First-principles data

* Pb4Sn2Nb2O13 (lead tin niobium oxide) in Imm2: MACE-MPA-0 (machine-learned potential) lowest ω_opt(Γ) (< 0 if imaginary) -65.70 cm^-1
* ordered Ba0.5Sr0.5FCl in R-3m: PET-MAD-S 1.6 (machine-learned potential) (remark: without LO-TO splitting) ω_max(Γ) 247 cm^-1